DFT results

compound  space group  theory  static dielectric constant
WMo₃Te₄Se₄  P3m1, no. 156  r²SCAN and r²SCAN+rVV10  15.1
Mg₂Al₂Se₅  P3̄m1, no. 164  r²SCAN and r²SCAN+rVV10  9.4
La₂MgMnO₆  R3̄, no. 148  r²SCAN+U and HSE06  25.6
Ga2Al2Sb2O9  Pbam  r2SCAN  13.9
pyrochlore-type Pd₂In₂O₇  -  r2SCAN  15.4
BaMg₂(PO₄)₂  R3̄, no. 148  r2SCAN  8.8
NiV₂O₆  C2/c, no. 15  r²SCAN+U and HSE06  8.5
Ba₂TeF₂  I4/mmm, no. 139  r²SCAN and r²SCAN+rVV10  11.0